DFT results

| formula | symmetry | case | method | remark | result |
|---|---|---|---|---|---|
| tetragonal lead(II) titanate | P4mm | Zn at an interstitial site | HSE06 | a lower state may be missing; the host's gap is unsure; this method missed its lab check | (2+/+) level relative to the valence band maximum 2.69 eV; (2+/+) level's depth below the conduction band minimum 0.46 eV |
| wurtzite gallium mononitride | - | As incorporated on the Ga sublattice, total spin moment of 0 μB in the +2 charge state and 1 μB in the +1 charge state | HISS | one charge is never the lowest (negative U); this method missed its lab check | (2+/+) level relative to the valence band maximum 3.52 eV; (2+/+) level's depth below the conduction band minimum 0.54 eV |
| ZrO2 | Pca21 | interstitial Ni | DD-RSH-CAM | a lower state may be missing; less sure for a partly filled d or f shell; this method missed its lab check | (2+/+) level relative to the valence band maximum 4.73 eV; (2+/+) level's depth below the conduction band minimum 1.74 eV; (+/-) level relative to the valence band maximum 5.46 eV; (+/-) level's depth below the conduction band minimum 1.01 eV; (-/2-) level relative to the valence band maximum 5.87 eV; (-/2-) level's depth below the conduction band minimum 0.60 eV |
| lithium interstitial in amorphous Al2SiO5 | - | ground-state site in each structural model, averaged over models | PBEsol on r2SCAN geometries | not checked against measurements; a learned potential made the glass; charge or spin leaves the guest in some cells | (+/0) level relative to the valence band maximum 3.85 eV |
| hawleyite (cadmium monosulfide) | - | Mo at an interstitial site | r2SCAN with HSE06 band edges | a lower state may be missing; less sure for a partly filled d or f shell | (2+/+) level relative to the valence band maximum 1.45 eV; (2+/+) level's depth below the conduction band minimum 0.66 eV |
| S substituting for Hf in free-standing monolayer 1T-HfS2 | - | - | HSE06 | such values missed their lab check | (2+/0) level relative to the valence band maximum -0.04 eV; (2+/0) level's depth below the conduction band minimum 2.22 eV; absolute (+2/0) transition level (vacuum level = 0) -7.09 eV; (0/2-) level relative to the valence band maximum 1.93 eV; (0/2-) level's depth below the conduction band minimum 0.26 eV; absolute (0/-2) transition level (vacuum level = 0) -5.13 eV |
| HfO2 | Pca21 | F on O's site next to interstitial H, in its lowest form at each charge | HSE06 | the pair may not be bound; not checked against measurements | (2+/0) level relative to the valence band maximum 3.82 eV; pressure coefficient of ε(+2/0) − E_V -1 meV/GPa; pressure dependence of the (+2/0) level depth below E_C, d(E_C − E_T)/dP 10 meV/GPa |
| β-Si3N4 | P63/m | Mg on Si's site, in its lowest form at each charge | DD-r2SCAN | not checked against measurements | (-/2-) level relative to the valence band maximum 2.00 eV; pressure coefficient of ε(-1/-2) − E_V 1 meV/GPa; pressure dependence of the (-1/-2) level depth below E_C, d(E_C − E_T)/dP 13 meV/GPa |
| sinoite (disilicon dinitride oxide) | - | B at an interstitial site | HSE06 | a lower state may be missing; the carriers may be the host's own; a charge may not be stable; the host's gap may be too narrow; this method missed its lab check | (2-/3-) level relative to the valence band maximum 5.92 eV; (2-/3-) level's depth below the conduction band minimum 0.67 eV |
| ordered Mg0.5Zn0.5O | Pmc2_1 | Sc incorporated on the Mg sublattice, chemically ordered alloy | DD-RSH-CAM + a hydrogenic model with r2SCAN's band mass | less sure for a partly filled d or f shell; the host's gap may be too wide; this method missed its lab check | (+/0) level relative to the valence band maximum 5.65 eV; (+/0) level's depth below the conduction band minimum 0.08 eV |
| HfZrO4 | P21 | P on O's site, an ordered alloy, on the 2a site with 2 Zr + 1 Hf + 1 O neighbours at a mean 2.21 Å | r2SCAN with HSE06 band edges | the host's gap may be too narrow; this method missed its lab check | (3+/+) level relative to the valence band maximum 2.75 eV; (3+/+) level's depth below the conduction band minimum 2.95 eV; (+/-) level relative to the valence band maximum 3.21 eV; (+/-) level's depth below the conduction band minimum 2.50 eV |
| bixbyite diindium trioxide | - | Pd incorporated on the In sublattice, Wyckoff 8a site, 6-fold coordinated by O, mean neighbour distance 2.18 Å | DD-RSH-CAM | less sure for a partly filled d or f shell; the host's gap may be too wide | (+/0) level relative to the valence band maximum 2.72 eV; (+/0) level's depth below the conduction band minimum 0.95 eV |
| an adatom of Ag on free-standing monolayer h-BN | - | - | HSE06 | such values missed their lab check | (+/0) level relative to the valence band maximum 0.98 eV; absolute (+1/0) transition level (vacuum level = 0) -5.59 eV |
| 4H-carborundum | P6_3mc | Fe at an interstitial site, μ_tot(q = +2) = 0 μB, μ_tot(q = +1) = 1 μB, q = +1 in a metastable atomic configuration | HSE06 | a lower electronic state was found | (2+/+) level relative to the valence band maximum 1.21 eV; (2+/+) level's depth below the conduction band minimum 1.93 eV |
| Hf on W's site beside a vacancy of Se in free-standing monolayer 2H-WSe2 | - | - | r2SCAN+rVV10 | such values missed their lab check | (+/0) level relative to the valence band maximum -0.24 eV; (+/0) level's depth below the conduction band minimum 1.94 eV; absolute (+1/0) transition level (vacuum level = 0) -5.58 eV; (0/-) level relative to the valence band maximum 0.52 eV; (0/-) level's depth below the conduction band minimum 1.18 eV; absolute (0/-1) transition level (vacuum level = 0) -4.82 eV |
| one N atom replacing one O atom in amorphous In-Ga-Zn oxide (In:Ga:Zn atomic ratio 2:1:3) | - | O site, d(Zn–O) = 1.88, 1.92 Å and d(In–O) = 2.04 Å in the defect-free cell | HSE06 | a learned potential made the glass; not checked against measurements, and a related check on crystals missed; one site in one model; includes a lasting rearrangement of the glass | (+/-) level relative to the valence band maximum 2.27 eV |
| zinc-blende Si0.5Ge0.5 | F-43m | Zn at an interstitial site, chemically ordered alloy, most stable configuration at every charge state | HSE06 | not checked against measurements | (+/0) level relative to the valence band maximum 0.53 eV; pressure coefficient of ε(+1/0) − E_V 1 meV/GPa; pressure dependence of the (+1/0) level depth below E_C, d(E_C − E_T)/dP -18 meV/GPa |
| an extra Rh atom in organosilicate glass (SiCOH) with one methyl group to each Si | - | mean over cells' lowest sites | DD-PBE0 on r2SCAN geometries | not checked against measurements; the glass is a bond-switching model; this method may prefer other sites | (2+/+) level relative to the valence band maximum 2.48 eV; (+/0) level relative to the valence band maximum 4.91 eV |
| indium monoantimonide-I | - | Si incorporated on the In sublattice | DD-RSH-CAM + a hydrogenic model with r2SCAN's band mass | an unsure finite-size correction; spin-orbit coupling matters here, and is left out; this method missed its lab check | (+/0) level relative to the valence band maximum 0.44 eV; (+/0) level's depth below the conduction band minimum 0.00 eV |
| YAl3N4 (yttrium aluminum nitride) | Cm | Ru incorporated on the Al sublattice, alloy with ordered site occupancy, 2a crystallographic site with 4 adjacent nitrogen atoms, 1.95 Å away on average | r2SCAN with HSE06 band edges | less sure for a partly filled d or f shell; a charge may not be stable; the host's gap may be too narrow | (-/2-) level relative to the valence band maximum 3.49 eV; (-/2-) level's depth below the conduction band minimum 0.22 eV |
| molybdenite (moly disulfide) | P6_3/mmc | Bi incorporated on the Mo sublattice | r2SCAN+rVV10 with HSE06 band edges | spin-orbit coupling matters here, and is left out; a charge may not be stable; this method missed its lab check | (-/2-) level relative to the valence band maximum 1.18 eV; (-/2-) level's depth below the conduction band minimum 0.30 eV; (2-/3-) level relative to the valence band maximum 1.45 eV; (2-/3-) level's depth below the conduction band minimum 0.03 eV |
| an extra Ru atom in amorphous Y2Si2O7 | - | mean over cells' lowest sites | PBEsol on r2SCAN geometries | not checked against measurements; a learned potential made the glass | (4+/3+) level relative to the valence band maximum 0.78 eV; (3+/2+) level relative to the valence band maximum 1.25 eV; (2+/+) level relative to the valence band maximum 2.05 eV; (+/0) level relative to the valence band maximum 2.23 eV; (0/-) level relative to the valence band maximum 3.15 eV |
| isolated Zn atom dissolved in a-SiOₓ of composition x = 1.75 | - | ground-state site in each structural model, averaged over models | PBEsol on r2SCAN geometries | not checked against measurements; the glass is a bond-switching model | (2+/0) level relative to the valence band maximum 0.88 eV |
| MgO | Fm-3m | N on O's site | DD-RSH-CAM | the host's gap may be too wide; this method missed its lab check | (+/0) level relative to the valence band maximum 2.50 eV; (+/0) level's depth below the conduction band minimum 6.03 eV; (0/-) level relative to the valence band maximum 3.94 eV; (0/-) level's depth below the conduction band minimum 4.59 eV |